DFT results

orthorhombic Sb(BF₄)F₄ [Cmcm, orthorhombic], (1 1 1) surface plane / r²SCAN+rVV10 / specific surface energy 0.1 J/m2
orthorhombic Be₅Ge₂Si₃N₁₀ [C222, orthorhombic] / DFT (r2SCAN) / magnetization M 0.0 μ_B/atom